Simulation summary

* HfTiO4 (space group Pmn21), (100) surface, 5.8 Å film: TPSS electron affinity χ 3.3 eV
* cadmium dichloride (space group R-3m, no. 166), atomically thin sheet, 1 layer: DFT (LDA) electron affinity χ 4.5 eV
* SnGe2O6 (space group C2/c, no. 15), (001) slab, 5.3 Å film: DFT (PBEsol) electron affinity χ 5.6 eV
* CsRbClI (space group R3m), (11-20) surface, 7.7 Å film: vdW-DF-cx electron affinity χ 1.2 eV